Calculated properties

Formula & Space group & Case & Method & Remark & Result \\
\hline
bare TiN(100) & - & reaction iPrOH → OiPr* + H* (by O-H scission, with the H going to the surface's N; iPrOH = isopropanol), 1.16 nm² cell & optB88-vdW//r²SCAN+rVV10 & not checked against measurements; its electronic state is in doubt & energy change of reaction from isolated reactants to adsorbed products -0.81 eV \\
gas-phase dissociative electron attachment e⁻ + TaEtCl → TaCl⁻ + C2H5 & - & - & PBE0-D3(BJ)//ωB97X-D3(BJ) & not checked against measurements; a ground state's spin is unsure & 0 K thermochemical threshold energy 2.02 eV \\
non-crystalline InGaZnO4 & - & O atom (bonded to 2 In and 1 Ga; to 2 In, 1 Ga and 1 Zn without the defect; 2.83 Å from the defect) at an O vacancy (charge 0; the missing O was bonded to 1 In, 1 Ga and 2 Zn; nearest metals In at 1.7 Å, Ga at 1.7 Å, Zn at 2.4 Å, Zn at 2.8 Å and In at 3.6 Å) & LAK on r²SCAN geometries & such values missed their lab check; a learned potential made the glass; the sign means little, as η is near 1 & electric quadrupole coupling constant C_Q of the O-17 nucleus 3.43 MHz \\
amorphous gallium zinc oxide with an atomic Ga:Zn ratio of 1:1 & - & Zn atom (bonded to 4 O; 2.59 Å from the defect) at interstitial H (charge -1; as a hydroxyl; nearest metals Zn at 2.5 Å, Ga at 2.6 Å, Zn at 2.6 Å, Zn at 2.6 Å and Zn at 2.6 Å) & DFT-r2SCAN & not checked against measurements; a learned potential made the glass; it may ionize in a larger cell; metals trap two of the electrons, and in HSE06 such forms are almost never as stable as charge +1; includes a lasting rearrangement of the glass; without the cell's charged background, about 0.2 eV higher per unit of positive charge; with the core hole its sign may differ & Zn 1s binding energy shift in the initial-state approximation, relative to the Zn mean in the pristine film 0.54 eV; initial-state zinc 1s core-electron binding energy minus that of the same atom without the defect 0.13 eV \\
hydroxylated α-Al2O3(0001), with 15.3 bridging OH per nm² & - & band of the O-H stretch of OH bonded to two Al (the higher in wavenumber of 2 such; 3 modes per cell) at the reacting site before the step O-H* + SiMe3Cl → O-SiMe3* + HCl, 1.4 nm² cell & r²SCAN+rVV10 & - & mean bond length ⟨r⟩ of the stretching bonds 0.957 angstrom; Cartesian harmonic force constant k coupling the two atoms along their bond 51.1 eV/Å² \\
aqueous half-reaction [MoO2F3(H2O)]⁻ + H⁺ + e⁻ ⇌ [MoOF3(OH)(H2O)]⁻ & - & - & PBE0-D3(BJ)/SMD//B3LYP-D4 with no outer waters & the same calculation in ωB97M-V/SMD missed its lab check; the method's mean absolute error on like measurements is 0.38 V & standard electrode potential vs SHE 0.21 V \\
cubic copper & Fm-3m, #225 & foreign W atom on the (100) crystal face, unreconstructed, with the step along [011], on the vicinal (9 -1 1) surface with terraces 11.4 Å wide, one W per 7.6 Å of step, with W attached to the step as an adatom & DFT-PBEsol & - & height h above the ideal (unrelaxed) step edge -0.10 angstrom; lateral offset from the unrelaxed step edge toward the lower terrace 2.44 angstrom; nearest W–Cu separation 2.44 angstrom \\
otherwise hydrogen-terminated Si(110) surface & - & band of the Si-H stretch of SiH bonded to Si (one mode per cell) at the reacting site after the step SiH2Cl* → SiH* + HCl(g) (at two bonded surface atoms (Si-SiH2Cl and Si-H)), 1.3 nm² cell & r²SCAN+rVV10 & the product may have lower forms & harmonic vibrational wavenumber ν̃ 2021 cm-1; Morse-corrected vibrational frequency 1942 cm-1; harmonic freq. (deuterated, H → D) 1453 cm-1 \\
Cl on O's site in amorphous In-Ga oxide (In:Ga = 1:1) & - & at an O site originally bonded to Ga at 1.83 Å, In at 2.09 Å, In at 2.10 Å, Fermi level at the conduction band minimum, against ½Cl2 and ½O2 & DFT-HSE06 & a learned potential made the glass; not checked against measurements; one site in one model & formation energy at charge +1 2.19 eV \\
the gas-phase dissociative electron attachment e⁻ + SiHF2Cl → SiHF2 + Cl⁻ & - & - & CCSD(T)//ωB97X-D3(BJ) & not checked against measurements & 0 K thermochemical threshold energy 1.50 eV \\
amorphous In-Ga-Zn-O (In:Ga:Zn = 2:1:2) & - & Zn atom (bonded to 5 O at 1.87 to 2.28 Å), defect-free, quenched sample 1 & r²SCAN with semicore states & such values missed their lab check; a learned potential made the glass & ⁶⁷Zn quadrupole coupling constant (C_Q) -24.4 MHz \\
neutral complex [Co(C3H2O4)(H2O)4] in water & - & octahedral, quartet, ligand bound by 2 carboxyl O; ligand, in any protonation state: malonate & ωB97M-V/SMD//B3LYP-D4 with 12 explicit outer waters & - & intrinsic atomic orbital charge summed over the explicit outer waters 0.05 e \\